Sr3Al2Ge4 (strontium aluminum germanide) [C2/m, #12], (110) surface plane, thickness t = 11.8 Å by MACE-MPA-0+D3(BJ) (machine-learned potential) => surface formation energy 0.90 J/m2
ZrCs2Cl4Br2 [C2/m, #12], (110) surface plane, thickness t = 12.7 Å by WC (remark: doubtful: it includes the strain energy of another functional's geometry) => surface formation energy 0.08 J/m2
WRh5 [Amm2], (010) surface, 4.1 Å film by HSE06 (remark: doubtful: it includes the strain energy of another functional's geometry) => surface formation energy 2.66 J/m2
LiBaGaP2 (lithium barium gallium phosphide) [C2/m, #12], (001) surface plane, thickness t = 8.3 Å by PBEsol => surface formation energy 0.51 J/m2
La-Pd-Ag compound La4PdAg3 [P4/mmm, #123], (110) surface plane, thickness t = 10.6 Å by r²SCAN+rVV10 => surface formation energy 0.94 J/m2
La2PdO2 (lanthanum palladium oxide) [I4/mmm, #139], (101) surface plane, thickness t = 11.3 Å by r2SCAN => surface formation energy 0.62 J/m2
HfTiCu [P4/nmm], (001) surface, 10.6 Å film by r2SCAN => surface formation energy 2.65 J/m2
La4Zn2O (lanthanum zinc oxide) [I4/mmm, #139], (001) surface plane, thickness t = 14.6 Å by GAM (remark: doubtful: it includes the strain energy of another functional's geometry) => surface formation energy 0.41 J/m2
Ca2Ir2InSn3 [Cm], (010) surface, 10.8 Å film by SOGGA (remark: doubtful: it includes the strain energy of another functional's geometry) => surface formation energy 1.31 J/m2
WIr5Al4 [P4/mmm], (110) surface, 4.1 Å film by PET-OMat-S (machine-learned potential) => surface formation energy 2.29 J/m2
Hf2Zr3C5 (hafnium zirconium carbide) [C2/m, #12], (100) surface plane, thickness t = 19.0 Å by SG4 (remark: doubtful: it includes the strain energy of another functional's geometry) => surface formation energy 3.99 J/m2
Ru2LaGeP [I4mm, #107], (100) surface plane, thickness t = 8.3 Å by HSE06 (remark: doubtful: it includes the strain energy of another functional's geometry) => surface formation energy 1.87 J/m2
NiHf2GeSi [C2/m, #12], (010) surface plane, thickness t = 7.7 Å by r2SCAN => surface formation energy 2.38 J/m2
ZrNiGe (zirconium nickel germanide) [Pnma, #62], (001) surface plane, thickness t = 14.6 Å by r2SCAN => surface formation energy 2.48 J/m2
NiTaO4 (nickel tantalum oxide) [I41md, #109], (110) surface plane, thickness t = 7.0 Å by SOGGA (remark: doubtful: it includes the strain energy of another functional's geometry) => surface formation energy 1.00 J/m2
KInO2 (potassium indium oxide) [P63/mmc, #194], (11-20) surface plane, thickness t = 8.3 Å by MACE-MPA-0+D3(BJ) (machine-learned potential) => surface formation energy 1.06 J/m2